Simulation summary

crystal	space group	system	theory	calculated E_gap [eV]
NbMo7	Cmmm	-	r2SCAN+D3(BJ)-ATM	0.00
HfAuAl	F-43m	-	DFT-LDA	0.65
rhombohedral barium bismuth oxide	-	+1.6% axial strain in the [0001] direction	r2SCAN+D3(BJ)	0.33
BaNi3O4	Cmmm	-	GGA-PBEsol	0.00